orthorhombic ZnSnBaSb₂ (Cmc2₁), at 2 GPa
functional: r2SCAN
a: 4.724 Å
b lattice parameter: 17.53 Å
lattice parameter c: 7.287 Å
theoretical density: 6.219 g/cc
mean NN distance: 2.933 Å
shortest center-to-vertex distance in the Sn coordination polyhedron: 2.950 Å

monoclinic SnCdSr₄P₂As₂ (Pm)
functional: HSE06
average electron effective mass: 0.33 m0

orthorhombic CdK₂Te₂ (Ibam)
functional: PBEsol
lowest zone-center optical phonon frequency (negative if imaginary): 44.37 cm-1
mean clamped-ion dielectric constant: 5.038
orientationally averaged refractive index in the long-wavelength limit: 2.244

monoclinic WTa₃CN₃ (Pm)
functional: r2SCAN
density of electronic states g(E) within roughly 0.2 eV on either side of the Fermi level: 0.049 states/eV per atom

monoclinic SrGeV₂O₈ (C2/m)
functional: CHGNet 0.3.0 (machine-learned potential)
remark: without LO-TO splitting
top zone-centre optical mode: 891 cm-1

monoclinic Lu₂LaF₃At₆ (Cm)
functional: HSE06+D3(BJ)
remark: doubtful
average electron effective mass: 0.42 m0

monoclinic In₃SiCN₃ (Pm)
functional: PBEsol
K_0: 154 GPa

orthorhombic Pd₃PtW₂ (Pmm2)
functional: HISS
calculated E_g: 0.00 eV

tetragonal PtIrW₂ (P4/mmm)
functional: HSE06
remark: doubtful: it includes the strain energy of another functional's geometry
enthalpy of formation: -0.28 eV atom⁻¹

rhombohedral BaGeF₆ (R3̄)
functional: PET-MAD-S 1.6 (machine-learned potential)
single-crystal elastic constant C44: 16.29 GPa
Voigt-Reuss-Hill Poisson ratio ν_VRH: 0.330
polycrystalline longitudinal sound velocity: 2.636 km/s
transverse wave speed c_T in a polycrystalline solid: 1.328 km/s
elastic Debye temperature θ_D: 179.8 K

tetragonal PbSn₈Si (I4̄)
functional: r2SCAN+SOC
calculated E_g: 0.00 eV

monoclinic CdSnGeZnO₄ (Pm)
functional: LDA
remark: doubtful: the cell and its end members may not have kept one structure
ΔH_mix relative to CdSn₂ZnO₄ (Pm) and CdGe₂ZnO₄ (Pm): 22.97 meV per atom